{"formula": "ScTi3N4", "sg": "Cmmm", "case": "(201) facet, terminated by ScTi3N4 over ScTi3N4", "xc": "r2SCAN meta-GGA", "surface relaxation Δz of the outer N atoms (relative to the slab center, outward positive) [angstrom]": 0.03, "surface relaxation Δz of the outer Sc atoms (relative to the slab center, outward positive) [angstrom]": 0.05, "surface relaxation Δz of the outer Ti atoms (relative to the slab center, outward positive) [angstrom]": -0.14}
{"formula": "Ba2Pd2Ga3", "sg": "C2/m", "case": "(20-1) facet, terminated by Ba over Ga", "xc": "r2SCAN meta-GGA", "surface relaxation Δz of the outer Ba atoms (relative to the slab center, outward positive) [angstrom]": -0.32}
{"formula": "Mg3In", "sg": "P6_3/mmc", "case": "(10-11) facet, terminated by MgIn over 2 Mg", "xc": "r2SCAN meta-GGA", "surface relaxation Δz of the outer In atoms (relative to the slab center, outward positive) [angstrom]": -0.11, "surface relaxation Δz of the outer Mg atoms (relative to the slab center, outward positive) [angstrom]": 0.01}
{"formula": "Cd2P2O7", "sg": "P-1", "case": "(001) facet, terminated by 2 O over CdO", "xc": "r2SCAN meta-GGA", "surface relaxation Δz of the outer O atoms (relative to the slab center, outward positive) [angstrom]": -0.07}
{"formula": "Cu3Au-type Mn3Rh", "case": "(111) facet, terminated by Mn3Rh over Mn3Rh", "xc": "r2SCAN meta-GGA", "surface relaxation Δz of the outer Rh atoms (relative to the slab center, outward positive) [angstrom]": -0.12}
{"formula": "Sr4OCl6", "sg": "P63mc", "case": "(10-10) surface, ending in Cl over 2 Cl", "xc": "r2SCAN+rVV10", "surface relaxation Δz of the outer Cl atoms (relative to the slab center, outward positive) [angstrom]": 0.03}
{"formula": "BaFeNiAs2", "sg": "I-4m2", "case": "(001) facet, terminated by a half-occupied layer of Ba over As", "xc": "r2SCAN meta-GGA", "surface relaxation Δz of the outer Ba atoms (relative to the slab center, outward positive) [angstrom]": -0.43}
{"formula": "NaAl5Ti2O12", "sg": "Pbam", "case": "(010) facet, terminated by a half-occupied layer of NaAl over O", "xc": "r2SCAN meta-GGA", "surface relaxation Δz of the outer Na atoms (relative to the slab center, outward positive) [angstrom]": -0.28, "surface relaxation Δz of the outer Al atoms (relative to the slab center, outward positive) [angstrom]": -0.99}
{"formula": "BaCo2(AsO4)2", "sg": "R-3", "case": "(0001) surface, ending in half a plane of Ba over O", "xc": "r2SCAN+U", "surface relaxation Δz of the outer Ba atoms (relative to the slab center, outward positive) [angstrom]": -0.46}
{"formula": "NiCuSb2", "sg": "P-3m1", "case": "(10-11) facet, terminated by a half-occupied layer of Ni over Sb", "xc": "r2SCAN meta-GGA", "surface relaxation Δz of the outer Ni atoms (relative to the slab center, outward positive) [angstrom]": -0.52}
{"formula": "SrMg2Ag", "sg": "Cmcm", "case": "(100) facet, terminated by SrMg2Ag over SrMg2Ag", "xc": "r2SCAN meta-GGA", "surface relaxation Δz of the outer Sr atoms (relative to the slab center, outward positive) [angstrom]": 0.01, "surface relaxation Δz of the outer Ag atoms (relative to the slab center, outward positive) [angstrom]": -0.13, "surface relaxation Δz of the outer Mg atoms (relative to the slab center, outward positive) [angstrom]": -0.10}
{"formula": "RbSc3F10", "sg": "Pmma", "case": "(001) surface, ending in half a plane of Sc over Rb", "xc": "r2SCAN meta-GGA", "surface relaxation Δz of the outer Sc atoms (relative to the slab center, outward positive) [angstrom]": -1.25}
{"formula": "Ba2TaN3", "sg": "C2/c", "case": "(010) facet, terminated by 2 Ba over 2 N, 2 Ba and 2 N", "xc": "r2SCAN meta-GGA", "surface relaxation Δz of the outer Ba atoms (relative to the slab center, outward positive) [angstrom]": -0.12}
{"formula": "ZrIr", "sg": "Pm-3m", "case": "(110) facet, terminated by ZrIr over ZrIr", "xc": "r2SCAN meta-GGA", "surface relaxation Δz of the outer Zr atoms (relative to the slab center, outward positive) [angstrom]": 0.05, "surface relaxation Δz of the outer Ir atoms (relative to the slab center, outward positive) [angstrom]": -0.23}
{"formula": "Zr6Rh2N", "sg": "C2/m", "case": "(20-1) facet, terminated by Zr over ZrRh", "xc": "r2SCAN meta-GGA", "surface relaxation Δz of the outer Zr atoms (relative to the slab center, outward positive) [angstrom]": -0.08}
{"formula": "Heusler Fe2VGa", "case": "(100) facet, terminated by a half-occupied layer of Fe over VGa", "xc": "r2SCAN meta-GGA", "surface relaxation Δz of the outer Fe atoms (relative to the slab center, outward positive) [angstrom]": 0.06}